Task: estimate the r2SCAN meta-GGA result for NiCuBi (space group P4/nmm).
Answer: volume 16.7 Å³ per atom

Q: What does r2SCAN meta-GGA give for CaLaY2Fe (space group P4/mmm)?
A: The volume is 32.7 Å³ per atom.

Task: estimate the r2SCAN meta-GGA result for SrIrGa2 (space group Cmcm).
Answer: volume 21.4 Å³ per atom

Task: estimate the r²SCAN+rVV10 result for LiLaBi (space group P63/mmc).
Answer: volume 26.9 Å³ per atom